DFT (r2SCAN) predicts that the (01-12) face of magnesium tungsten fluoride (MgWF6) in R-3 has a surface energy of 0.38 J/m^2.
DFT (r2SCAN) gives the Mg-Mn-Fe compound Mg2MnFe3 in P6_3/mmc a compression modulus of 83 GPa.
r²SCAN+rVV10 predicts that AsNd5Te4 in R-3m has a mass density of 7.06 g/cc, a decomposition energy (negative if stable) of 16 meV/atom and a DOS at EF of 0.51 per eV per atom.
strained cells' stresses (r²SCAN+rVV10) gives sodium phosphide in P6_3/mmc a longitudinal modulus CL as entered in AMSET of 51 GPa.
r²SCAN+rVV10 gives BiTeSe in C2/m a modulus of rigidity (G) of 14 GPa and a Young's modulus of 37 GPa.
Boltzmann equation in PET-MAD, on a structure that the potential relaxed and DFT didn't predicts that aluminum monoxycarbide in Pna2_1 (temperature: 300) has an orientationally averaged κph at T = 300 K from the BTE with MLIP force constants of 25.44 W/m-K, a lattice thermal conductivity (LTC) along the highest-LTC direction, MLFF-based BTE, 300 K of 27.44 W/m-K, a κL along the lowest-κ direction at 300 K (MLIP, BTE) of 21.69 W/m-K, a max/min LTC anisotropy at 300 K (MLIP-BTE) of 1.27, an isotropic average of κl at 300 K in the absence of isotopic disorder (MLFF-based Boltzmann transport calculation) of 25.49 W/m-K and a mean frequency-normalised phonon linewidth at 300 K from MLIP-based Boltzmann transport of 0.80 %.
r²SCAN+U predicts that Ca3Na5O10Sb2 in P1 has a formation energy from the elements of -2.27 eV per atom.
r²SCAN+U, with HSE06's ε∞ gives zinc manganese iron oxide (Zn3MnFe8O16) in P-4m2 a static k value of 15.5.
DFT (r2SCAN) gives yttrium rhenium carbide (Y2ReC2) in Pnma a magnetization M of 0.00 μB/atom.
DFT (r2SCAN) gives chalcopyrite lithium aluminum telluride a κL along a at 300 K (BTE, r2SCAN) of 6.39 W/m-K, a phonon thermal conductivity along b at 300 K from r²SCAN Boltzmann transport calculations of 6.39 W/m-K, a c-axis lattice thermal conductivity at 300 K from the Boltzmann transport equation with r2SCAN of 8.63 W/m-K, a cutoff MFP giving half of the total lattice thermal conductivity at 300 K by the BTE with the r2SCAN meta-GGA of 112.6 nm, an isotope-pure κph at T = 300 K, averaged over directions (BTE, r2SCAN) of 7.45 W/m-K and a four-phonon scattering fraction for heat-carrying modes at 300 K from the Boltzmann transport equation with r2SCAN of 14.0 %.
r²SCAN+U, Reuss's bound at 300 K gives Ni2Mn3O8 in C2/m a r2SCAN+U Reuss bulk modulus BR at 300 K of 141.8 GPa.
hybrid DFT (HSE06) predicts that TaNb2O6 in P21/c (remark: without LO-TO splitting) has an ω_max(Γ) of 832 cm⁻¹.
r²SCAN+U predicts that double perovskite strontium magnesium tungstate in I4/m has a mass density of 6.43 g/cc and a decomposition energy (negative if stable) of -55 meV/atom.
DFT (r2SCAN) gives calcium nickel aluminum oxide (Ca2NiAlO5) in Ima2 a bandwidth of hyperbolic dispersion of 0.00 eV, a metric chroma (C*) of 21, a CIELAB L* of 49, a CIELAB red–green component of 6, a b* value of 20 and a smallest principal value of ħω_p of 1.47 eV.
r²SCAN, from the optical spectrum gives the Ti-Co-Ag compound Ti4CoAg in P4/mmm an intraband plasma frequency of 3.33 eV.
DFT (r2SCAN) predicts that the (118) face of yttrium rhodium gallium germanide (YRhGa3Ge) in I4/mmm (remark: perhaps lowered by a distortion) has a surface energy of 0.77 J/m^2.